Q: What does r2SCAN+rVV10 give for S1 Te2 Y1 (space group Cmcm, No. 63)?
A: The enthalpy of formation is -1.29 eV/atom.

Task: estimate the the learned potential PET-MAD (at r2SCAN's structures) result for Cs1 P2 Pt3 Ru1 (space group P4/nmm, No. 129).
Answer: ML-potential formation energy E$_{form}$ -0.533 eV/atom, ML-potential energy above hull E$_{hull}$ (own composition excluded from the hull) 68 meV atom⁻¹ and machine-learned force field (MLFF) pressure in the DFT-optimised unit cell 0.6 GPa

Q: What does PBEsol give for Bi2 Pt1 Se4 Te1 (space group P3m1, No. 156) (compare: mixture)?
A: The V$_0$ (PBEsol) is 26.02 Å3/atom and the E$_f$ (PBEsol) is -0.355 eV/atom.

Task: estimate the isotropic Eliashberg theory in PBEsol result for La1 Ni1 (space group Cmcm, No. 63).
Answer: isotropic Migdal–Eliashberg critical temperature 1.4 K

Task: estimate the DD-r2SCANH with spin-orbit coupling result for double perovskite Ba$_2$CdTeO$_6$.
Answer: minimum direct energy gap less the fundamental gap with the dielectric-dependent hybrid DD-r²SCANH 0.00 eV

Q: What does rev-vdW-DF2 give for KSbO2 (space group C2/c)?
A: The density is 4.31 g/cm3 and the E$_{hull}$ (compound itself excluded from the hull) is -38 meV atom⁻¹.

Q: What does r2SCAN+rVV10, from the Fermi surface give for silver subfluoride (Ag$_2$F) (space group P$\bar{3}$m1, No. 164)?
A: The average unscreened plasma frequency is 4.83 eV.

Task: estimate the r2SCAN result for Ga1 Ti2 (space group P6$_3$/mmc, No. 194).
Answer: current spin polarization P (majority minus minority) -16 %

Task: estimate the r2SCAN+rVV10 result for RbAgCdAs4 (space group I-4m2).
Answer: density 5.24 g/cm3, E$_{hull}$ (compound itself excluded from the hull) 145 meV atom⁻¹, E$_{coh}$ 2.64 eV/atom and total density of states (TDOS) at E$_F$ 0.28 per eV per atom

Q: What does r2SCAN+rVV10 give for In2 N1 (space group P3m1, No. 156)?
A: The enthalpy of formation is -0.04 eV/atom.

Q: What does r2SCAN+rVV10 give for cubic K$_2$LiAlF$_6$ (space group Fm$\bar{3}$m, No. 225)?
A: The static dielectric constant is 6.4.

Task: estimate the r2SCAN+rVV10, from the optical spectrum result for Ba1 Sb8 Zn1 (space group P4/nmm, No. 129).
Answer: Drude plasma energy ħω_p 6.43 eV

Task: estimate the r2SCAN result for Ag2 O2 Sr1 (space group I4$_1$/amd, No. 141).
Answer: enthalpy of formation -1.28 eV/atom

Task: estimate the r2SCAN, from the optical spectrum result for Bi1 Hf1 (space group Cmcm, No. 63).
Answer: Drude plasma energy ħω_p 2.40 eV

Q: What does HSE06 give for BaS (space group P63/mmc)?
A: The theoretical bandgap is 2.85 eV.
As measured, BaS (rock salt, Fm-3m) has a band gap of 3.8 eV (indirect).

Q: What does r2SCAN give for Ga1 K1 Si1 (space group P6$_3$/mmc, No. 194)?
A: The total magnetic moment per atom is 0.00 Bohr magnetons per atom.